{"compound": "O2 adsorbed on Al-terminated RuAl(100)", "method": "r2SCAN+rVV10//rev-vdW-DF2", "remark": "the same calculation in rev-vdW-DF2 missed its lab check", "adsorbate binding energy (negative = attractive) [eV]": -3.19, "formation energy (reference species: H₂O(g), H₂(g)) [eV]": 1.78}
{"compound": "Ge₂Ru₂Sr", "space_group": "I4/mmm, No. 139", "system": "r2SCAN-relaxed structure", "method": "r2SCAN + Boltzmann transport with a constant relaxation time", "remark": "this method missed its lab check on Hall coefficients for a constant mean free path; the mean Hall coefficient's sign depends on the scattering that is assumed", "low-field ordinary Hall constant at 295 K for a field applied along the a direction (positive if hole-like) [×10⁻¹⁰ m³/C]": -5.42, "295 K low-field ordinary Hall coefficient (B along c, electrons negative, holes positive) [×10⁻¹⁰ m³/C]": 11.0, "295 K ordinary Hall coeff. (low field, avg. over directions, − for electrons, + for holes) [×10⁻¹⁰ m³/C]": 0.069}
{"compound": "amorphous SiO2 with 4.1 OH per nm²", "system": "Si atom (in a molecule with no bond to the surface; bonded to 3 H and N) of intact adsorbed SiH3(NiPr2), coverage 0.69 per nm²", "method": "HSE06 ΔSCF on r2SCAN+rVV10 geometries", "remark": "not checked against measurements; one small patch, and a learned potential made the glass; the surface is metastable, as it has a lower form; at best metastable, as a reacted form is lower", "ΔBE(Si 2p3/2) vs. Si bonded to 3 H and N in SiH₃(NiPr₂)(g) [eV]": 0.40}
{"compound": "gaseous SnMe3(OCH2CF3)", "method": "PBE0-D3(BJ)", "Sn-C bond length (central atom to ligand) [Å]": 2.133, "Sn-O bond length (central atom to ligand) [Å]": 2.006, "intrinsic atomic orbital charge on the central Sn [e]": 1.37, "net atomic charge of the central tin atom by Bader partitioning [e]": 1.80}